Computed values

At the HSE06 on r2SCAN geometries level, an O atom (bonded to 1 Ga and 3 Zn; 3.91 Å from the defect) at an O vacancy (charge +2; the missing O was bonded to 1 In, 1 Ga and 1 Zn; nearest metals Ga at 2.0 Å, Zn at 2.1 Å, In at 2.3 Å, Ga at 2.6 Å and Ga at 3.3 Å) in low-density a-InGaZnO$_{4}$ model with ρ = 5.53 g·cm⁻³ (remark: such values missed their lab check; a learned potential made the glass; includes a lasting rearrangement of the glass) shows a quadrupole coupling C_Q of ¹⁷O of -3.98 MHz.